Calculated properties

Compound, Symmetry, Case, Theory, Remark, Result
amorphous ternary oxide containing indium and gallium in a mole ratio of 1 to 1, -, "O atom (bonded to 2 In and 1 Ga at 1.83 to 2.16 Å), defect-free, quenched sample 8", HSE06 on r2SCAN geometries, such values missed their lab check; a learned potential made the glass, quadrupole coupling C_Q of ¹⁷O 4.68 MHz
β-Si3N4(0001) surface with 6.0 OH groups and 6.0 NH groups per nm², -, "etch step (*N)2(*NH)Si(OH) + H2O(g) + H2O(g) → (*N)(*NH)Si(OH)2 + *NH + H2O(g) (H2O breaking the Si-N back bond (to *N), with a second H2O as the proton's relay), 1.50 nm² cell", HSE06-D3(BJ)//r2SCAN+rVV10 with a ωB97M-V cluster correction, "not checked against measurements; a better way to the gas may need less; the surface is metastable, as it has a lower form", desorption energy of the gaseous product 0.43 eV
"monolayer of MoS2, then modified (S replaced by 2 O: 2.9 per nm²)", -, "recoil ejection of S from the surface, kick along the outward normal to the S atom, which has 4 S-Mo bonds to the surface and lies 2.17 Å below the highest atom, 1.40 nm² cell at 0 K", r2SCAN+rVV10 on r2SCAN geometries, not checked against measurements, frozen-atom removal energy (to take neutral S far away with every atom frozen) 6.00 eV
ordered Mg0.75Cd0.25Te, P-43m, "Ag interstitial, an ordered alloy, with the pure elements as reservoirs", rev-vdW-DF2 with HSE06 band edges, a lower state may be missing; not checked against measurements, formation energy with Fermi level in mid gap 0.80 eV; most stable charge with Fermi level in mid gap 1 e
amorphous oxide with a metal composition of In:Ga:Zn = 3:1:1, -, "O atom (bonded to 1 In and 2 Ga; 3.27 Å from the defect) at an O vacancy with one H 2.8 Å away (charge -1; as H on metal; the missing O was bonded to 3 In and 1 Ga; the metals nearest to the vacant site are Ga at 1.4 Å, In at 2.0 Å, In at 2.5 Å, In at 3.6 Å and Ga at 3.9 Å)", r2SCAN, "such values missed their lab check; a learned potential made the glass; metals trap two of the electrons, and in HSE06 such forms are almost never as stable as charge +1", quadrupole coupling C_Q of ¹⁷O 6.11 MHz; field-gradient asymmetry η 0.29
defect complex of C_O and H near the interface of amorphous Al2O3 on amorphous In3GaZn2O8, -, 5.3 Å into the amorphous In3GaZn2O8 from interface 1, r2SCAN, one site in one model; one charge is only metastable; the glass itself may hold the carrier; the passivant doesn't stay bonded at the defect; includes a wider rearrangement of the stack; an unsure charge correction; its depth differs with its charge; the same calculation in HSE06 missed its lab check, transition level above valence band of amorphous In3GaZn2O8 (+7/+5) 1.34 eV
amorphous In-Ga oxide (In:Ga = 1:5), -, "Ga atom (neighbours O at 1.78, 1.83 and 1.90 Å; nearest metal Ga at 3.19 Å; 1.88 Å from the defect) at an O vacancy (charge +1; the missing O was bonded to 3 Ga; nearest metals Ga at 1.9 Å, Ga at 2.0 Å, Ga at 2.4 Å, Ga at 2.9 Å and In at 3.7 Å)", r2SCAN, not checked against measurements; a learned potential made the glass; this method's Ga and In couplings were 30 to 70% too small in two measured radicals; the isotropic part lacks core polarization; this form is never the stable one in HSE06, isotropic ⁶⁹Ga hyperfine coupling 637 MHz; principal ⁶⁹Ga hyperfine value (smallest in size) 597 MHz; principal ⁶⁹Ga hyperfine value (middle in size) 600 MHz; principal ⁶⁹Ga hyperfine value (largest in size) 714 MHz
parallel-plate capacitor of wurtzite-type Al0.67Sc0.33N(0001) with both W(110) plates grounded, -, "8 cation planes thick, ordered alloy with zigzag chains of the rarer cation, bcc W strained to fit the film, abrupt single-domain model, with 1/3 N added for each outermost cation at its top interface", PBEsol with a finer k-mesh on r2SCAN+rVV10 geometries, not checked against measurements, energy difference between the polarities (polarized up minus down) -0.73 J/m²
monoclinic ZrO2(001) hydroxylated to 7.5 bridged OH groups/nm², -, "C atom (in C9H24N3Zr; bonded to 2 H, N and C; one of 3 alike) of the adsorbed product of the step O-H* + Zr(NEtMe)4 → O-Zr(NEtMe)3* + HNEtMe, coverage 0.93 per nm²", HSE06 ΔSCF on r2SCAN+rVV10 geometries, "its lab check passed, but had no case like this; the product may have lower forms", "core-level C 1s binding energy (from the vacuum level of the adsorbate-free surface, calibrated to one measured line) 290.50 eV"
interstitial oxygen near the interface between amorphous Al2O3 and the underlying amorphous InGaZn4O7, -, "4.4 Å into the amorphous Al2O3 from interface 1, bonded to 3 Al at charge +2, bonded to 4 Al at charge -2", HISS, one site in one model; a metastable level in HSE06; the defect moves or rebonds away from this site; the same calculation in HSE06 missed its lab check, transition level above valence band of amorphous InGaZn4O7 (0/-1) 2.97 eV
reaction Ni(CH2CHCH2)(Cp)* → Ni(Cp)* + CH2CHCH2* on Ni-terminated δ-Ni2Si(100) (axes b < a < c) precovered with 4.8 I per nm², -, 1.05 nm² cell, optB88-vdW//rev-vdW-DF2, the same calculation in rev-vdW-DF2 missed its lab check on clean surfaces' barriers; a lower path may have been missed; DFT didn't follow the whole path, activation barrier from the adsorbed reactant 1.21 eV; energy of the transition state relative to the gas-phase reactant 0.16 eV
bare W(110), -, "C atom (bonded to 2 H and 2 C, and to W of the surface) of intact adsorbed tricarbonyl(1,3-cyclohexadiene)ruthenium, coverage 0.88 per nm²", RPBE ΔSCF on r2SCAN+rVV10 geometries, "not checked against measurements; partly dissociated, with a bond stretched by over 18%", "core-level C 1s binding-energy shift (relative to C bonded to 2 H and 2 C in gaseous Ru(chd)(CO)3, after adding the adsorbate-free surface's work function) -0.77 eV"